lead pyrophosphate (Pb$_2$P$_2$O$_7$) [No. 14] (+1.5% biaxial strain in the (001) plane) was studied in PBE, where its energy difference ΔE with respect to the unstrained lattice equals 1.192 meV per atom and its mean biaxial stress (tension positive) equals 0.704 GPa.

Within r2SCAN, Ag$_2$CuIn [No. 156] is found to have a ΔE$_f$ of 0.1 eV atom⁻¹.

FeTaS4 [Cmmm] (+1% biaxial strain in the (001) plane) was studied in LDA, where its net magnetic moment μ equals 0.0 μ_B/atom.

yttrium orthoaluminate (YAlO$_3$) [No. 140] was studied in PBE0, where its calculated band gap E$_g$ equals 6.0 eV.

Within vdW-DF-cx, ordered Sc$_{0.5}$Al$_{0.5}$N [No. 166] is found to have an effective mass of electrons of 0.36 m₀.

Within PBE+D3(BJ), HfGeTi$_2$O$_8$ [No. 25] (+2.25% shear strain between [010] and [001]) is found to have a calculated band gap E$_g$ of 2.3 eV.

Cd$_2$Bi [No. 191] was studied in LAK, where its calculated band gap E$_g$ equals 0.0 eV.

Within MACE-MPA-0 (machine-learned potential), Cd2SSe [Pmn21] is found to have a ΔE relative to the Cm configuration of 0.687 meV per atom.